## TiSnS₄ (I4̄m2)
PBEsol results
mean atomic volume: 24 Å³/atom

## GeSiO4 (P63), -1% biaxial strain in the (0001) plane
PBE results
E_strain: 1.009 meV/atom
avg. in-plane stress (+ = tension): -0.742 GPa